Simulation summary

With AM05, we obtain for zinc-blende GaSb (F-43m) (remark: doubtful) a Vickers hardness (empirical estimate) of 4.586 GPa, a longitudinal speed of sound in a polycrystal of 4.078 km/s, a transverse speed of sound in a polycrystal of 2.365 km/s and an elastic Debye temperature of 253.5 K. Experiment gives GaSb (F-43m) a Knoop hardness of 450 kgf/mm² (300 K), a longitudinal speed of sound of 4.26 km/s (298 K), a transverse speed of sound of 2.52 km/s and a Debye temperature of 274 K (zincblende, 200 K, calorimetric).
Calculations on B3 aluminum phosphide with GGA-PBEsol yield a Vickers hardness (empirical estimate) of 6.909 GPa, a longitudinal speed of sound in a polycrystal of 7.932 km/s, a transverse speed of sound in a polycrystal of 4.412 km/s and an elastic Debye temperature of 534.7 K. In experiments on it, the microindentation hardness is 5.5 GPa and the Debye temperature is 687 K (300 K).